DFT results

Formula	Symmetry	Case	Functional	Result
ZrSSe	-	P_S in a sheet, substituted fraction x = 1/12	GFN1-xTB (tight binding)	theoretical widest gap near the Fermi level 0.571 eV; theoretical gap between filled and empty levels 0.000 eV
Sb4SSe2Te3	-	Va_Se[0] (3-fold site) in a sheet, 20-site supercell	HSE06@PBE	theoretical widest gap near the Fermi level 0.385 eV; theoretical gap between filled and empty levels 0.293 eV
Rh3LiNa2O6	#12	F_O (site 2 of 2), substituted fraction x = 1/18	hybrid DFT (HSE06)	theoretical widest gap near the Fermi level 1.745 eV; theoretical gap between filled and empty levels 1.745 eV; net spin moment of the cell 1 μB; largest spin moment on one atom 0.545 μB
InTe (indium monotelluride)	-	isolated sheet	hybrid DFT (HSE06)	theoretical widest gap near the Fermi level 2.411 eV; theoretical gap between filled and empty levels 2.411 eV